Computed values

compound & case & functional & remark & result \\
\hline
Si(111), with one H on each top Si atom & etch step (*Si)GeH(OH)2 → *SiH + Ge(OH)2(g) (Ge(OH)2 leaving), 1.15 nm² cell & transition-state theory on rev-vdW-DF2//r²SCAN+rVV10 & r2SCAN+rVV10 missed its lab check on barriers & log10 of the rate constant of crossing the barrier in s⁻¹ (25 °C) -13.3; log10 of the rate constant of crossing the barrier in s⁻¹ (250 °C) -2.0; log10 of the rate constant of crossing the barrier in s⁻¹ (600 °C) 3.9 \\
2×1 reconstruction of the clean Si(001) surface & reaction AsH3(g) → AsH2* + H* (dissociative adsorption) at neighbouring atoms of two dimers in one row (bare Ge and bare Ge), surface cell area 2.36 nm² & transition-state theory on r²SCAN+rVV10 & this method missed its lab check on barriers; a state with two lone dangling bonds may have a lower, spin-polarized form & log10 of the rate constant of crossing the barrier in s⁻¹ (from the adsorbed state, 1000 °C) 10.9 \\
hydroxylated (0001) surface of α-quartz SiO$_2$ with 9.7 geminal Si-OH groups per nm² & etch step (*O)2Si(OH)2 + H2O(g) + H2O(g) → (*O)Si(OH)3 + *OH + H2O(g) (H2O breaking the Si-O back bond, with a second H2O as the proton's relay), 1.44 nm² supercell & transition-state theory on r²SCAN+rVV10 & this method missed its lab check on barriers & log10 of the rate constant of crossing the barrier in s⁻¹ (from the adsorbed state, 25 °C) -21.4; log10 of the rate constant of crossing the barrier in s⁻¹ (from the adsorbed state, 250 °C) -7.2; log10 of the rate constant of crossing the barrier in s⁻¹ (from the adsorbed state, 600 °C) 0.3 \\